Calculated properties

crystal & space group & case & method & DOS within ~0.4 eV of E$_{F}$ [states/eV per atom] \\
\hline
monoclinic BaCoGa$_{2}$ & P2$_{1}$/m & - & r²SCAN+rVV10 & 0.744 \\
hexagonal Ta$_{4}$GaC$_{3}$ & P6$_{3}$/mmc & N$_{\mathrm{C}}$ center (site 1 of 2), 5.56% N & HSE06 hybrid DFT & 0.260 \\